DFT results

Q: What does PBEsol ΔSCF on r²SCAN geometries give for a defect pair of substitutional yttrium on the zirconium site and substitutional titanium on the zirconium site in m-O₂Zr (charge -1, atom: Y with 7 O at 2.17 to 2.36 Å, part of the defect) (remark: such values missed their lab check, which had only other elements)?
A: The Y 3d binding energy minus that of yttrium substituting for zirconium in charge state -1 is 0.19 eV.